DFT results

Hf2Pd9Bi (space group P4/mmm, no. 123)
functional: DFT (r2SCAN)
permittivity at 633 nm (ε1): 14
permittivity at 633 nm (ε2): 30